1. InGaAl4As6 (space group P3m1, #156): PBEsol effective mass of electrons 0.08 m0
2. Ca2BN2H (space group R-3m, #166): PBEsol effective mass of electrons 1.55 m0